Simulation summary

Crystal; Symmetry; Case; Method; Remark; Result
BaCaN4; C2; neutral Ca vacancy, 24-atom cell, from the pure elements; DFT (LDA); doubtful: it includes the strain energy of another functional's geometry; formation energy E_f 3.9 eV
Ba₂Sr₈Mg; C2/m, No. 12; (1 0 0) facet, 8.3 Å thick film; DFT-r2SCAN; -; work function 2.4 eV